According to LDA, tetragonal NiCaBN [P4/nmm] has a spin-fluctuation repulsion μ_s of 0.03.